{"formula": "hexagonal La₃ZnAl₃Si₂(10-10) slab", "sg": "P-62m", "case": "18.7 Å thick", "xc": "HISS", "remark": "doubtful: it includes the strain energy of another functional's geometry", "surface formation energy [J m⁻²]": 1.0}
{"formula": "Ni2AuIn", "sg": "P6mm", "case": "(10-10) surface, 10.2 Å film", "xc": "r2SCAN", "surface formation energy [J m⁻²]": 1.3}